{"formula": "triclinic C4H8N2O2Se", "sg": "P-1, No. 2", "case": "ε_biax = +0.5% in the (010) plane", "xc": "r2SCAN+D3(BJ)-ATM", "volume [Å³/atom]": 9.8}